DFT results

Calculations on the aqueous cleavage of the Si-Cl bond of Si(SiH3)3-Cl (a cluster model of silicon after a halogen's etch) by HO2⁻ (keeping its O-O bond) (associative pathway, 3 additional explicit waters, etchant concentration 1 mol/L) with r2SCAN-D4/SMD//B3LYP-D4 (remark: this method missed its lab check) yield a relative Gibbs energy of the pre-reactive complex (25 °C, separated reactants as zero) of 36.0 kJ/mol, a G(adduct intermediate) − G(separated reactants) at 25 °C of 9.6 kJ/mol, a ΔG_TS2 (Si-Cl breaking + H transfer, T = 25 °C, relative to the free reactants) of 14.5 kJ/mol and a ΔG of the product complex vs. separated reactants (25 °C) of -58.8 kJ/mol.
With PBE0-D3(BJ)/SMD//B3LYP-D4, we obtain for Si–O bond cleavage in Si(OH)3-OSiH3 (a cluster model of SiO2) by HF in aqueous solution (no further explicit waters, etchant at 1 mol/L, associative path) (remark: this method missed its lab check) a relative Gibbs energy of the pre-reactive complex (25 °C, separated reactants as zero) of 5.3 kJ/mol, a first transition-state free energy with respect to infinitely separated reactants (silicon–fluorine bond formation and hydrogen transfer, 25 °C) of 97.9 kJ/mol, a G(adduct intermediate) − G(separated reactants) at 25 °C of 10.3 kJ/mol, a ΔG_TS2 (Si-O breaking + H transfer, T = 25 °C, relative to the free reactants) of 91.0 kJ/mol and a ΔG of the product complex vs. separated reactants (25 °C) of -6.3 kJ/mol.
With ωB97M-V/C-PCM//B3LYP-D4, we obtain for the aqueous cleavage of the Si-O bond of Si(OH)F2-OH by acid hydrolysis with H3O⁺ (3 further explicit waters, etchant at 1 mol/L, associative path) (remark: this method missed its lab check; probably too high, as the hydronium must stay beside the bond) a relative Gibbs energy of the pre-reactive complex (25 °C, separated reactants as zero) of 38.4 kJ/mol, a Gibbs energy of activation Δ‡G for TS1 measured from the isolated reactants (formation of the Si-O bond, 25 °C) of 64.2 kJ/mol, a ΔG(INT1, adduct) at 25 °C relative to separated reactants of 59.7 kJ/mol, a free energy of intermediate 2 (an adduct) with respect to the isolated reactants at 25 °C of 61.5 kJ/mol, a Gibbs free energy of the third intermediate (adduct) relative to the separated reactants at 25 °C of 61.6 kJ/mol and a free energy of the Si–O bond-breaking transition state TS4 relative to the isolated reactants at 25 °C of 65.3 kJ/mol.
With LC-ωPBE-D3(BJ)/SMD//B3LYP-D4, we obtain for the aqueous oxidation of the Ge-Ge bond of Ge(GeH3)2F-GeH3 (a cluster model of germanium) by H2O2 (3 further explicit waters, etchant at 1 mol/L, multistep oxidation) (remark: this method missed its lab check) a relative Gibbs energy of the pre-reactive complex (25 °C, separated reactants as zero) of 29.6 kJ/mol, a G(adduct intermediate) − G(separated reactants) at 25 °C of 77.6 kJ/mol, a free energy of the second transition state (formation of the Ge-O bond with cleavage of the Ge-Ge and O-O bonds) with respect to the isolated reactants at 25 °C of 155.9 kJ/mol and a ΔG of the product complex vs. separated reactants (25 °C) of -345.7 kJ/mol.
Calculations on the aqueous cleavage of the Si-N bond of Si(NH2)-NH at a corner of the cage Si4(NH)6, whose other corners bear H (a cluster model of silicon nitride) by acid hydrolysis with H3O⁺ (associative pathway, 3 additional explicit waters, etchant concentration 1 mol/L) with PBE0-D3(BJ)/SMD//B3LYP-D4 (remark: this method missed its lab check) yield a relative Gibbs energy of the pre-reactive complex (25 °C, separated reactants as zero) of -28.2 kJ/mol, a Gibbs energy of activation Δ‡G for TS1 measured from the isolated reactants (formation of the Si-O bond, 25 °C) of -4.4 kJ/mol, a G(adduct intermediate) − G(separated reactants) at 25 °C of -18.4 kJ/mol, a ΔG‡(TS2) with respect to the separated reactants for Si–N bond scission at 25 °C of -14.3 kJ/mol and a ΔG of the product complex vs. separated reactants (25 °C) of -145.4 kJ/mol.
Calculations on Si–Ge bond oxidation in SiH2(OH)-GeH3 (SiGe cluster model) by aqueous H2O2 (3 more waters included explicitly, 1 mol dm⁻³ etchant, oxidation proceeds stepwise) with PBE0-D3(BJ)/SMD//B3LYP-D4 (remark: this method missed its lab check) yield a relative Gibbs energy of the pre-reactive complex (25 °C, separated reactants as zero) of 20.1 kJ/mol, a ΔG(INT1, adduct) at 25 °C relative to separated reactants of 79.6 kJ/mol, a free energy of intermediate 2 (an adduct) with respect to the isolated reactants at 25 °C of 41.0 kJ/mol, a Gibbs energy of the third transition state relative to the separated reactants (Ge-O forms, Si-Ge breaks, O-O breaks and H transfer, 25 °C) of 72.9 kJ/mol and a ΔG of the product complex vs. separated reactants (25 °C) of -428.7 kJ/mol.
Calculations on the aqueous cleavage of the Si-O bond of Si(CH3)3-OSi(OH)3 (a cluster model of a silylated oxide or low-k film) by NH3 (3 further explicit waters, etchant at 1 mol/L, direct path with no adduct) with ωB97M-V/C-PCM//B3LYP-D4 (remark: this method missed its lab check) yield a relative Gibbs energy of the pre-reactive complex (25 °C, separated reactants as zero) of 35.5 kJ/mol, a Gibbs energy of activation Δ‡G at 25 °C referenced to the separated reactants (Si–N bond making, Si–O bond breaking) of 124.1 kJ/mol and a ΔG of the product complex vs. separated reactants (25 °C) of 90.7 kJ/mol.
Calculations on the oxidation of the Ge–Ge bond in the germanium cluster model Ge(GeH3)2(OH)–GeH3 by HO2⁻ in aqueous solution (single-step oxidation in 1 M etchant, 3 extra water molecules treated explicitly) with ωB97M-V/C-PCM//B3LYP-D4 (remark: this method missed its lab check) yield a relative Gibbs energy of the pre-reactive complex (25 °C, separated reactants as zero) of 2.8 kJ/mol, a Gibbs energy of the transition state relative to the separated reactants (2 Ge-O bonds form, Ge-Ge breaks, O-O breaks and H transfer, 25 °C) of 66.0 kJ/mol and a ΔG of the product complex vs. separated reactants (25 °C) of -348.5 kJ/mol.
Calculations on the W–O bond-breaking reaction of the WO3 model cluster WO2(OH)-OWO2OH with HO2⁻ (O–O bond retained) in water (explicit solvation by 3 further H2O, 1 mol dm⁻³ etchant, mechanism in which the metal first coordinates the new ligand) with LC-ωPBE-D3(BJ)/SMD//B3LYP-D4 (remark: this method missed its lab check; includes the metal's uptake of water; the metal may hold too few waters; forms with a further bridge, which can be much lower, were left out) yield a relative Gibbs energy of the pre-reactive complex (25 °C, separated reactants as zero) of -87.9 kJ/mol, a Gibbs free energy at 25 °C of intermediate Int1 (after the metal binds a new ligand other than water, before bond cleavage) referenced to the infinitely separated reactants of -84.6 kJ/mol, a ΔG(IM2) relative to isolated reactants (bond unbroken, new metal-bound group other than H₂O, T = 25 °C) of -81.4 kJ/mol and a ΔG of the product complex vs. separated reactants (25 °C) of -57.7 kJ/mol.
Calculations on the aqueous cleavage of the Si-O bond of Si(OPO(OH)2)(OSiH3)2-OSiH3 (a cluster model of SiO2) by water (helped by H3PO4) (associative pathway, 3 additional explicit waters, etchant concentration 1 mol/L) with ωB97M-V/SMD//B3LYP-D4 (remark: this method missed its lab check) yield a relative Gibbs energy of the pre-reactive complex (25 °C, separated reactants as zero) of -1.4 kJ/mol, a Gibbs energy of activation Δ‡G for TS1 measured from the isolated reactants (formation of the Si-O bond, 25 °C) of 35.7 kJ/mol, a ΔG(INT1, adduct) at 25 °C relative to separated reactants of 35.0 kJ/mol, a Gibbs free energy change from the isolated reactants to the second transition state (involving 2 H transfers) at 25 °C of 42.6 kJ/mol, a free energy of intermediate 2 (an adduct) with respect to the isolated reactants at 25 °C of 31.6 kJ/mol and a Gibbs free energy of the third intermediate (adduct) relative to the separated reactants at 25 °C of 38.6 kJ/mol.
Calculations on the aqueous cleavage of the Ge-O bond of Ge(OH)3-OSi(OH)3 (a cluster model of SiGe's oxide) by H3PO4 (3 further explicit waters, etchant at 1 mol/L, associative path) with r2SCAN-D4/SMD//B3LYP-D4 (remark: this method missed its lab check) yield a relative Gibbs energy of the pre-reactive complex (25 °C, separated reactants as zero) of -10.5 kJ/mol, a Gibbs energy of activation Δ‡G for TS1 measured from the isolated reactants (formation of the Ge-O bond, 25 °C) of 19.6 kJ/mol, a ΔG(INT1, adduct) at 25 °C relative to separated reactants of 5.2 kJ/mol, a free energy of the hydrogen-transfer transition state TS2 with respect to the isolated reactants at 25 °C of 21.5 kJ/mol, a free energy of intermediate 2 (an adduct) with respect to the isolated reactants at 25 °C of 24.4 kJ/mol and a Gibbs energy ΔG of the Ge–O bond-breaking transition state TS3 at 25 °C referenced to infinitely separated reactants of 29.4 kJ/mol.
With ωB97M-V/C-PCM//B3LYP-D4, we obtain for the aqueous cleavage of the Si-O bond of Si(OSiH3)(OH)2-OH (a cluster model of SiO2) by HF (3 further explicit waters, etchant at 1 mol/L, associative path) (remark: this method missed its lab check) a relative Gibbs energy of the pre-reactive complex (25 °C, separated reactants as zero) of 18.2 kJ/mol, a Gibbs free energy of the first transition state (Si-F bond formation and 2 H transfers) relative to the separated reactants at 25 °C of 68.0 kJ/mol, a ΔG(INT1, adduct) at 25 °C relative to separated reactants of 47.2 kJ/mol, a free energy of the hydrogen-transfer transition state TS2 with respect to the isolated reactants at 25 °C of 54.1 kJ/mol, a free energy of intermediate 2 (an adduct) with respect to the isolated reactants at 25 °C of 17.8 kJ/mol and a Gibbs free energy of the third intermediate (adduct) relative to the separated reactants at 25 °C of 19.9 kJ/mol.
With LC-ωPBE-D3(BJ)/SMD//B3LYP-D4, we obtain for Si–N bond cleavage in Si(NH2)3-NH2 (a silicon nitride cluster model) by OH⁻ with N(CH3)4⁺ in aqueous solution (explicit solvation by 3 extra waters, 1 molar etchant in preassociated form, associative channel) (remark: this method missed its lab check) a relative Gibbs energy of the pre-reactive complex (25 °C, separated reactants as zero) of 24.3 kJ/mol, a Gibbs energy of activation Δ‡G for TS1 measured from the isolated reactants (formation of the Si-O bond, 25 °C) of 71.3 kJ/mol, a ΔG(INT1, adduct) at 25 °C relative to separated reactants of 47.4 kJ/mol, a free energy of intermediate 2 (an adduct) with respect to the isolated reactants at 25 °C of 17.9 kJ/mol, a Gibbs energy ΔG of the Si–N bond-breaking transition state TS3 at 25 °C referenced to infinitely separated reactants of 19.5 kJ/mol and a ΔG of the product complex vs. separated reactants (25 °C) of -33.7 kJ/mol.
With r2SCAN-D4/SMD//B3LYP-D4, we obtain for Ge-Ge bond cleavage by HF in the germanium cluster model GeH2(GeH3)-GeH3 in water (direct mechanism with no adduct intermediate, 3 additional explicit waters, etchant concentration 1 mol/L) (remark: this method missed its lab check) a relative Gibbs energy of the pre-reactive complex (25 °C, separated reactants as zero) of 24.1 kJ/mol, a ΔG‡ relative to separated reactants (Ge-F forming, Ge-Ge breaking, 4 H transfers, 25 °C) of 153.8 kJ/mol and a ΔG of the product complex vs. separated reactants (25 °C) of 44.6 kJ/mol.
Calculations on aqueous-phase Si–H bond breaking induced by HF2⁻ in the Si(SiH3)(SnH3)(OH)–H cluster representing SiGeSn (direct mechanism with no adduct intermediate, 3 additional explicit waters, etchant concentration 1 mol/L) with PBE0-D3(BJ)/SMD//B3LYP-D4 (remark: this method missed its lab check) yield a relative Gibbs energy of the pre-reactive complex (25 °C, separated reactants as zero) of 17.5 kJ/mol, a ΔG‡ vs. separated reactants (Si–F formation, Si–H cleavage, 3 H transfers, 25 °C) of 115.8 kJ/mol and a ΔG of the product complex vs. separated reactants (25 °C) of -51.5 kJ/mol.
With ωB97M-V/SMD//B3LYP-D4, we obtain for OH⁻-induced Si–C bond scission in Si(CH3)3–CH3 (low-k OSG cluster model) in aqueous solution (direct mechanism with no adduct intermediate, 3 additional explicit waters, etchant concentration 1 mol/L) (remark: this method missed its lab check) a relative Gibbs energy of the pre-reactive complex (25 °C, separated reactants as zero) of 28.5 kJ/mol, a Gibbs energy of the transition state relative to the separated reactants (Si-O forms, Si-C breaks and 2 H transfers, 25 °C) of 171.1 kJ/mol and a ΔG of the product complex vs. separated reactants (25 °C) of -80.0 kJ/mol.